According to LDA, TaCu (space group Cmcm) has a near-Fermi-level density of states (DOS, window half-width ≈ 0.2 eV) of 0.725 states/eV per atom and an average band velocity magnitude at E$_{F}$ of 3.624 10⁵ m/s.
According to LAK, ScPtAuCu (space group Pmmm, no. 47) has a near-Fermi-level density of states (DOS, window half-width ≈ 0.2 eV) of 0.634 states/eV per atom and an average band velocity magnitude at E$_{F}$ of 4.141 10⁵ m/s.
According to rev-vdW-DF2, a two-dimensional crystal of ReSeTe has a near-Fermi-level density of states (DOS, window half-width ≈ 0.2 eV) of 0.704 states/eV per atom.
According to PBEsol, Ag5Ga4 (space group I4/mmm) has a near-Fermi-level density of states (DOS, window half-width ≈ 0.2 eV) of 0.308 states/eV per atom.
At the r2SCAN level, Ir$_{2}$InB (space group Cmcm, no. 63) (-1% uniaxial strain along [010]) (remark: doubtful: the average over energy may be far from the value at the Fermi level itself, and can even change the other way) shows a near-Fermi-level density of states (DOS, window half-width ≈ 0.2 eV) of 0.292 states/eV per atom.
At the r2SCAN level, Ag$_{5}$Pd$_{3}$Al (space group Imm2, no. 44) (-2.4% biaxial strain in the (010) plane) shows a near-Fermi-level density of states (DOS, window half-width ≈ 0.2 eV) of 0.264 states/eV per atom, an energy difference ΔE with respect to the unstrained lattice of 8.735 meV atom⁻¹ and an average in-plane stress (tensile positive) of -3.610 GPa.
At the HSE06 level, GdYIn$_{2}$Al$_{4}$ (space group P4/mmm, no. 123) shows a near-Fermi-level density of states (DOS, window half-width ≈ 0.2 eV) of 0.328 states/eV per atom, a spin polarization near the Fermi level of -5.54 %, an arithmetic mean of the Voigt and Reuss shear moduli of 53.24 GPa, an E$_{VRH}$ of 127.6 GPa, a c$_{11}$ of 140.3 GPa and a c$_{12}$ of 35.56 GPa.
At the OFR2 level, Mn$_{5}$Ge (space group P$\bar{6}$2m, no. 189) shows a near-Fermi-level density of states (DOS, window half-width ≈ 0.2 eV) of 0.847 states/eV per atom.